DFT results

orthorhombic Co3Si (Cmcm, No. 63), (0 1 0)-oriented surface, t_film = 11.0 Å | BEEF-vdW (remark: doubtful: it includes the strain energy of another functional's geometry) | E_surf 2.53 J m⁻²
tetragonal Tl2CdGeS4 (I-42m, No. 121), (1 0 0)-oriented surface, t_film = 3.8 Å | DFT-HSE06 | E_surf 0.20 J m⁻²
monoclinic Pd3Au4Cu (C2/m, No. 12), (0 1 0)-oriented surface, t_film = 4.0 Å | r2SCAN+SOC (remark: doubtful: it includes the strain energy of another functional's geometry) | E_surf 1.46 J m⁻²
NiCo2Se4 (C2/m), (010) surface, 5.3 Å film | DFT-PBEsol | E_surf 0.69 J m⁻²
tetragonal BaSr8Ca4 (I4/m, No. 87), (1 0 0)-oriented surface, t_film = 14.8 Å | SOGGA (remark: doubtful: it includes the strain energy of another functional's geometry) | E_surf 0.48 J m⁻²
La4Cu2O (I4/mmm), (100) surface, 9.8 Å film | SevenNet-0 (machine-learned potential) | E_surf 0.49 J m⁻²
tetragonal Sc3Rh2Ag (P4/mmm, No. 123), (1 1 0)-oriented surface, t_film = 9.0 Å | PET-OMat-S (machine-learned potential) | E_surf 1.24 J m⁻²
Ta3W2Mo (Cmmm), (010) surface, 20.3 Å film | DFT-PBEsol | E_surf 3.06 J m⁻²
monoclinic CuIrS2 (P21/m, No. 11), (1 1 0)-oriented surface, t_film = 12.2 Å | DFT-PBEsol | E_surf 1.06 J m⁻²
cubic YFeF6 (Fm-3m, No. 225), (0 0 1)-oriented surface, t_film = 8.2 Å | DFT-r2SCAN | E_surf 0.58 J m⁻²
monoclinic TiAl5 (C2/m, No. 12), (0 1 0)-oriented surface, t_film = 8.5 Å | MACE-MPA-0 (machine-learned potential) | E_surf 0.99 J m⁻²
orthorhombic AgGaO2 (Pna21, No. 33), (1 0 0)-oriented surface, t_film = 5.5 Å | DFT (LDA) (remark: doubtful: it includes the strain energy of another functional's geometry) | E_surf 1.05 J m⁻²